Zr₄AuAg (110) surface [P4/mmm, #123], 6.9 Å film
functional: SG4
work function: 3.64 eV

CaMgLa₂ (110) surface [P4mm, #99], 7.8 Å film
functional: r²SCAN
surface energy: 0.67 J/m2

Hf5ZrN6 [P-6]
functional: PET-OMat-S (machine-learned potential)
volume: 12.9 Å³/atom

Ta₂TiCr₃P₃ [Amm2, #38]
functional: PBEsol
formation energy: -0.88 eV/atom

Mg3Cd3Zn2O8 [Amm2], neutral Zn-on-Mg antisite (site 3 of 3), 32-atom cell, from the pure elements
functional: HSE06
remark: doubtful: it includes the strain energy of another functional's geometry
formation energy: 2.66 eV

InCrS₃ [Cmc2₁, #36]
functional: rVV10
remark: without LO-TO splitting
highest zone-center phonon frequency: 356 cm-1

MgZn₇S₄Se₄ [P3m1, #156]
functional: PET-OMat-S (machine-learned potential)
shear modulus (Hill average): 27.01 GPa
Young's modulus (Hill average): 70.49 GPa
elastic constant C11: 99.19 GPa
elastic constant C12: 45.16 GPa
elastic constant C13: 34.49 GPa
elastic constant C33: 114.8 GPa

wurtzite lithium bromide
functional: PBEsol
calculated band gap: 4.82 eV
measured: LiBr (NaCl structure, Fm-3m): band gap = 7.6 eV